Simulation summary

## K₂Na₄Be₂O₅ [P4₂/mnm, no. 136], hydrogen at an interstitial site
r2SCAN with HSE06 band edges results
N_unpaired (q = +1): 0.00
N_unpaired (q = 0): 1
N_unpaired (q = -1): 0.00